Calculated properties

At the TASK level, N on O's site near the interface of SiO2 on the polar faces of Al0.25Ga0.75N (2.1 Å into the amorphous SiO2 from interface 2, the N face, (000-1), of Al0.25Ga0.75N against SiO2, at a site bonded to 1 Ga + 1 Si) (remark: one site in one model; the same calculation in HSE06 missed its lab check) shows a transition level above valence band of Al0.25Ga0.75N (+2/+1) of 0.33 eV, a transition level above valence band of Al0.25Ga0.75N (+1/0) of 0.86 eV and a transition level above valence band of Al0.25Ga0.75N (0/-1) of 1.81 eV.